r²SCAN+rVV10 gives Li$_{2}$AuBi$_{2}$ (space group I4$_{1}$/amd) a width of the hyperbolic range of photon energy of 0.00 eV, a chroma C* of 5, a lightness L* of 73, a redness a* of 5, a yellowness b* of -2 and a least plasma energy over polarisations of 2.80 eV.
r²SCAN predicts that MgTiTeO$_{6}$ (space group P312) has a volume of 11 Å³ per atom.
r²SCAN+rVV10 gives K3TcO2(CN)4 (space group P-1) a formation energy of -0.6 eV per atom.
RPBE gives BaCu2Sn2 (space group C2/m) (compare: mixture) a volume in RPBE of 25.77 Å³ per atom and a formation energy in RPBE of -0.330 eV per atom.